At the harmonic transition-state theory on rev-vdW-DF2 level, cyclo[CH2CH2CH2CH2CHCH](ads) → cyclo[CH2CH2CH2CHCHCH](ads) + H(ads) on the Si-terminated (111) surface of C54-TiSi2 (remark: this method missed its lab check on barriers) shows a log10 of the forward rate constant in s⁻¹ at 200 °C of 4.2, a log10 of the forward rate constant in s⁻¹ at 300 °C of 5.9, a log10 of the forward rate constant in s⁻¹ at 400 °C of 7.1, a log10 of the reverse reaction rate per site in s⁻¹ at unit coverages and 300 °C of 7.7 and a log10 of the reactive uptake coefficient per gas-surface collision at T = 300 °C of -5.1.
According to harmonic transition-state theory on r2SCAN+rVV10//rev-vdW-DF2, the surface reaction ZnCl2_ads → ZnCl_ads + Cl_ads on single-crystal Rh(111) (remark: the same calculation in rev-vdW-DF2 missed its lab check on barriers; the slab's lower magnetic state isn't used) has a log10 of the forward rate constant in s⁻¹ at 200 °C of 10.7, a log10 of the forward rate constant in s⁻¹ at 300 °C of 11.0, a log10 of the forward rate constant in s⁻¹ at 400 °C of 11.2, a log10 of the reverse reaction rate per site in s⁻¹ at unit coverages and 300 °C of 8.2 and a log10 of the reactive uptake coefficient per gas-surface collision at T = 300 °C of 0.0.